Simulation summary

DFT-PBEsol predicts that Ta2NbSiC4 [P3m1, trigonal] has an E_form of 0.06 eV/atom.
MACE-MPA-0 (machine-learned potential) gives NbRhCo4 [F-43m, cubic] (remark: without LO-TO splitting) a top zone-centre optical mode of 282 1/cm.